Computed values

underdense amorphous InGaZnO₄ of density 4.75 g/cm³, O atom (bonded to 2 In, 1 Ga and 1 Zn; 3.62 Å from the defect) at interstitial H (charge +1; as a hydroxyl; nearest metals In at 2.6 Å, In at 2.7 Å, Zn at 3.0 Å, Zn at 3.6 Å and Zn at 3.8 Å) | HSE06 on r2SCAN geometries (remark: such values missed their lab check; a learned potential made the glass) | ¹⁷O quadrupolar coupling constant C_Q -4.31 MHz